DFT results

r²SCAN+rVV10//rev-vdW-DF2 predicts that the elementary step CHC* + O* → C2* + OH* on Ru(10-11) (remark: not checked against measurements) has a reaction energy (each species adsorbed separately) of 0.91 eV.
r²SCAN+rVV10 predicts that the reaction MoOF4 → MoF4* + O* on pristine Mo(110) (1.12 nm² cell) (remark: not checked against measurements; a structure isn't fully relaxed) has a reaction energy (from the separated reactants to the adsorbed products) of -5.01 eV.